DFT results

At the DFT-HSE06 level, Si on Dy's site in Dy2O3 [Ia-3] (on the 24d site with 6 O neighbours at a mean 2.28 Å) (remark: this charge state isn't settled) shows a nearest-neighbour Si–O distance, charge state +1 of 1.68 angstrom, an off-centre displacement of the Si atom at charge +1 of 0.35 angstrom, a nearest-neighbour Si–O distance, charge state 0 of 1.66 angstrom, an off-centre displacement of the Si atom at charge 0 of 0.38 angstrom, a nearest-neighbour Si–O distance, charge state -2 of 1.72 angstrom and an off-centre displacement of the Si atom at charge -2 of 1.07 angstrom.
According to DFT-PBEsol, the band of the C-H stretch of CH3 bonded to N (2 modes per cell) at the reacting site before the step O-H* + O-SiMe2(NMe2)* → (O)2SiMe2* + HNMe2 (earlier: SiMe2(NMe2)2 binds at O-H and loses NMe2 as HNMe2) on a-SiO2 (4.1 OH/nm²) (cell area 1.5 nm²) (remark: such values missed their lab check in r2SCAN+rVV10; one small patch, and a learned potential made the glass) has a harmonic band position averaged over modes with intensities as weights of 2982 1/cm.